DFT results

Task: estimate the ωB97M-V/SMD//B3LYP-D4 with no outer waters result for the reaction of [Ag(H2O)5]⁺ with NO3⁻ in water yielding dissolved [Ag(NO3)(H2O)3] plus 2 H2O (ligand, in any protonation state: nitrate) (remark: this method missed its lab check; the method's mean absolute error on like measurements is 8.1 log units; a structure keeps a stray imaginary mode).
Answer: binding constant expressed as log10 K at 25 °C 1.4 and standard Gibbs free energy of reaction at 25 °C -8.1 kJ/mol

Task: estimate the HSE06 result for substitutional phosphorus on the aluminum site in wurtzite aluminium nitride (P63mc) (charge -1, spin 1/2, about Cs symmetry) (remark: this charge is never the stable one).
Answer: N↑ − N↓ summed over all Al atoms 0.14 electrons, N↑ − N↓ summed over all N atoms 0.36 electrons and N↑ − N↓ summed over all P atoms 0.50 electrons

Task: estimate the LDA result for orthorhombic Pca2₁ HfO2 ((001) film at +3% biaxial strain, uniform polarization reversal through the tetragonal structure) (remark: not checked against measurements; the tetragonal structure is no minimum here, so the path may pass by others).
Answer: half of the polarisation reversal 2P_s along the c-axis 46.7 μC/cm2

Q: What does HSE06//r2SCAN+rVV10 give for the removal of one surface atom as SiF4(g) on Si0.5Ge0.5(100)-(2×1), with one Cl on each dimer atom, after replacing 6.5 Cl per nm² by F (1.23 nm² cell) (remark: not checked against measurements; a rebuilt layer, which a real surface needn't reach; an upper bound; one random arrangement of the alloy)?
A: The energy cost of removal at the easiest site found, with any ligands abstracted from the surface is 1.91 eV.

Q: What does ωB97M-V//ωB97X-D3(BJ) give for removal of one neutral chlorine atom from HfCl(NH2)⁺ in vacuum to leave Hf(NH2)⁺ (remark: not checked against measurements; spin-contaminated)?
A: The ΔE_diss(0 K) is 4.47 eV.

Task: estimate the RPBE//r2SCAN+rVV10 result for the etch step (*Si)GeH2F + HCl(g) → *SiH + GeH2ClF(g) (HCl breaking the last Ge-Si back bond) on Si(111) surface with each topmost Si atom bonded to one H atom (1.15 nm² cell) (remark: not checked against measurements).
Answer: initial-state adsorption energy Ead (negative for binding) -0.06 eV, E(separated products) − E(separated reactants) -0.48 eV, ΔE_rxn from isolated reactants to adsorbed products (before desorption) -0.37 eV and E_des of the gaseous product -0.11 eV

Task: estimate the CCSD(T)//ωB97X-D3(BJ) result for the gas-phase dissociative electron attachment e⁻ + Cu(OEt) → Cu⁻ + OEt (remark: not checked against measurements; a structure keeps a stray imaginary mode).
Answer: thermochemical threshold at 0 K 1.50 eV

Q: What does ωB97M-V/SMD//B3LYP-D4 give for the Si–N bond-breaking reaction between HCl and Si(NH2)3-NHSiH3 (silicon nitride in the cluster approximation) under aqueous conditions (3 further explicit waters, etchant at 1 mol/L, its parts already together, associative path) (remark: this method missed its lab check; probably overstates the barrier, as another protonated group would leave first; ωB97M-V's Si-N barriers are far below those from measured etch rates)?
A: The contribution of the gas-phase electronic energy to Δ‡G at T = 25 °C is 105.6 kJ/mol, the implicit solvation contribution to the free energy barrier at 25 °C is 59.7 kJ/mol, the zero-point correction to the Gibbs free energy barrier at 25 °C is -23.5 kJ/mol, the ΔH‡_thermal (25 °C, excl. ZPE) is 4.4 kJ/mol and the −TΔ‡S (25 °C) is -10.3 kJ/mol.

Q: What does rev-vdW-DF2 give for CHCHCHCHCHCH_ads on tungsten (110)?
A: The shortest interfacial C–W bond, adsorbate C to surface W is 2.14 angstrom, the shortest interfacial H–W bond, adsorbate H to surface W is 2.11 angstrom, the maximum C-C bond length within the adsorbate is 1.50 angstrom and the r(C–H) within the adsorbate is 1.15 angstrom.

Q: What does PBEsol give for Co/1T-SnS2 monolayer (single adatom) (including any reaction with the surface) (remark: the same calculation in r2SCAN+rVV10 missed its lab check; it reacts with the surface, and a lower structure may well be missing)?
A: The energy released on adsorbing a free atom from vacuum (positive if exothermic) is 5.10 eV.

Q: What does PBE0-D3(BJ)//ωB97X-D3(BJ) give for the gas-phase dissociation WO2Me2 → W(O)Me2 + O (remark: not checked against measurements; a ground state's spin is unsure)?
A: The bond strength (BDE, 0 K) is 7.53 eV.

Q: What does r2SCAN+rVV10 give for antipolar o-ZrO2 (Pbca) with Sn substituted at 12.5% of the cation sites (stress-free, one quasi-random Zr28Sn4O64 cell) (remark: not checked against measurements)?
A: The shortest lattice parameter of the pseudocubic cell is 5.028 angstrom, the intermediate pseudocubic lattice parameter is 5.079 angstrom and the largest pseudocubic lattice parameter is 5.251 angstrom.

Task: estimate the r2SCAN result for an O atom (bonded to 3 Ga at 1.88 to 1.96 Å) in amorphous Ga-Zn oxide (Ga:Zn = 5:1) (defect-free, quenched sample 2) (remark: such values missed their lab check; a learned potential made the glass).
Answer: nuclear quadrupole coupling constant C_Q of ¹⁷O 6.06 MHz and electric-field-gradient (EFG) asymmetry η 0.33

Q: What does r2SCAN give for NaCl-type Zn0.67Mg0.33O with Be substituting 8.33% of the cations (stress-free, one quasi-random Zn28Mg16Be4O48 cell) (remark: the same calculation in HSE06 missed its lab check)?
A: The calculated Eg (counting any defect levels) is 2.42 eV.

Task: estimate the LC-ωPBE-D3(BJ)/SMD//B3LYP-D4 result for the aqueous cleavage of the Si-F bond of SiH3-F by acid hydrolysis with H3O⁺ (3 further explicit waters, etchant at 1 mol/L, associative path) (remark: this method missed its lab check; probably too high, as the hydronium must stay beside the bond).
Answer: activation free energy at 25 °C (largest rise from the reactants or any earlier minimum) 69.6 kJ/mol and per-bond log10 TST rate (rate in s⁻¹) for 1 M etchant at T = 25 °C 0.6

Task: estimate the LAK on r2SCAN geometries result for a Ga atom (neighbours O at 1.82, 1.84 and 1.85 Å; nearest metal Ga at 2.75 Å; 1.92 Å from the defect) with the most spin in its sphere at an O vacancy holding one H (charge 0; as H on metal; the missing O was bonded to 3 Ga; nearest metals Ga at 1.6 Å, Ga at 1.9 Å, Ga at 2.1 Å, Ga at 3.6 Å and Ga at 3.6 Å) in amorphous Ga-Zn-O with Ga:Zn = 2:1 (remark: not checked against measurements; a learned potential made the glass; the isotropic part lacks core polarization; this form is never the stable one in HSE06).
Answer: isotropic hyperfine parameter for ⁶⁹Ga 1372 MHz, gallium-69 principal hyperfine value of least magnitude 1305 MHz, intermediate-magnitude ⁶⁹Ga A-tensor principal component 1307 MHz and largest-magnitude ⁶⁹Ga A-tensor principal component 1504 MHz